Calculated properties

Formula  System  Method  Remark  Result
the reaction cyclo[CCCHCHCH]* → CCHCHCHC* on Mo(110)  -  RPBE//rev-vdW-DF2  -  intrinsic activation energy of the surface step, from the adsorbed reactant 0.86 eV
O2* → 2 O* step over Ir(111) with ethylcyclopentadienyl (EtCp) preadsorbed at 1.9 ligands/nm²  cell cross-section 1.61 nm^2  optB88-vdW//rev-vdW-DF2  the same calculation in rev-vdW-DF2 missed its lab check on clean surfaces' barriers  intrinsic activation energy of the surface step, from the adsorbed reactant 0.08 eV; reverse Ea relative to isolated adsorbed products 2.40 eV
decomposition of chemisorbed or physisorbed CH3CH(CH3)N to surface-bound CH3C(CH3)N and H on Al/Ni-terminated NiAl(110)  -  rev-vdW-DF2  this method missed its lab check  intrinsic activation energy of the surface step, from the adsorbed reactant 0.84 eV
dissociation of adsorbed SiIOH into SiOH* and I* on Si-terminated t-WSi2(112) (tetragonal)  -  r2SCAN+rVV10//rev-vdW-DF2  the same calculation in rev-vdW-DF2 missed its lab check  intrinsic activation energy of the surface step, from the adsorbed reactant 0.13 eV
reaction CH2N(CH2)CHCH* → CH2NCH2* + C2H2* on Ni-terminated δ-Ni2Si(100) (axes b < a < c)  -  RPBE//rev-vdW-DF2  -  intrinsic activation energy of the surface step, from the adsorbed reactant 0.91 eV
SiClCH3* → SiCH3* + Cl* on Si-terminated TiSi(210) (b < c < a)  -  RPBE//rev-vdW-DF2  the top lies below the separated reactants or products  intrinsic activation energy of the surface step, from the adsorbed reactant 0.24 eV
reaction TaH3(Cp)* → TaH2(Cp)* + H* on Si-terminated TaSi2(10-12)  -  RPBE//rev-vdW-DF2  the surface itself rearranges  intrinsic activation energy of the surface step, from the adsorbed reactant 0.22 eV
reaction MoH2(Cp)* → MoH(Cp)* + H* on Si-terminated hexagonal MoSi2(10-11)  -  RPBE//rev-vdW-DF2  -  intrinsic activation energy of the surface step, from the adsorbed reactant 0.26 eV
the reaction COOH* → CO2* + H* on Si-terminated C49-TiSi2(021) (axes a < c < b)  -  rev-vdW-DF2  this method missed its lab check  intrinsic activation energy of the surface step, from the adsorbed reactant 0.71 eV
cyclo[CH2CHCHCHCH2CHCHCH]* → cyclo[CCHCH2CHCHCHCH2CH]* + H* on Rh(111)  -  RPBE//rev-vdW-DF2  -  intrinsic activation energy of the surface step, from the adsorbed reactant 0.61 eV
splitting of CCHCCCH(C)O* into co-products CCHCC* and CCHO* on the (10-15) face of ruthenium  -  optB88-vdW//rev-vdW-DF2  the same calculation in rev-vdW-DF2 missed its lab check  intrinsic activation energy of the surface step, from the adsorbed reactant 0.52 eV
the reaction CH2OH* → HCHO* + H* on Al-terminated Al3Ta(110)  -  optB88-vdW//rev-vdW-DF2  the same calculation in rev-vdW-DF2 missed its lab check  intrinsic activation energy of the surface step, from the adsorbed reactant 0.62 eV